Calculated properties

[DFT (r2SCAN)] hexagonal La2O3 (P-3m1), N on O's site next to Zr on La's site, in its lowest form at each charge (remark: not checked against measurements): P_min (q = 0), lowest principal value of the elastic dipole tensor P_ij (P > 0 for expansion) = -4.8 eV, second-largest principal component of the elastic dipole tensor for charge state 0 (positive if the defect expands the lattice) = -4.8 eV, P_1 in the 0 charge state (elastic dipole principal values ordered P_1 ≥ P_2 ≥ P_3, positive for dilatation of the crystal) = -1.5 eV
[hybrid DFT (HSE06)] theta-aluminum oxide (C2/m), Hf–Mg complex (Hf_{Al}–Mg_{Al}), global-minimum configuration found for each charge state (remark: the supercell may bias an open shell's anisotropy; not checked against measurements): lowest principal elastic dipole moment at charge -1 and E_F = E_v (positive sign: defect expands the lattice) = 16.0 eV, intermediate principal value of the force dipole tensor (elastic dipole, positive for dilation of the crystal) in the -1 charge state, E_F at the valence band top = 21.3 eV, highest elastic dipole principal value for the defect with charge -1, Fermi level at the top of the valence band (expansion positive) = 27.4 eV